First-principles data

We ran r²SCAN on As6 Ga7 N1 (space group R3m, No. 160) (on the lattice of In7NAs6) and found that its DOS near E_F (about ±0.4 eV) is 0.098 states/eV per atom.
We ran MS2 on Fe5 Pb1 (space group P-3m1, No. 164) and found that its net magnetization is 2.11 μB/atom.